First-principles data

Q: What does r2SCAN give for an O atom (bonded to 4 In; 3.83 Å from the defect) at interstitial H (charge -1; as H on metal; nearest metals In at 1.8 Å, In at 2.0 Å, In at 2.2 Å, In at 3.0 Å and In at 3.4 Å) in In2O3 with an amorphous structure (remark: not checked against measurements; a learned potential made the glass; usually not the lowest form at this charge; includes a lasting rearrangement of the glass; without the cell's charged background, about 0.2 eV higher per unit of positive charge; with the core hole its sign may differ)?
A: The initial-state O 1s core-level binding energy shift relative to the O average in the defect-free film is 0.14 eV and the O 1s BE shift (initial state only, same atom, defective minus pristine) is -0.06 eV.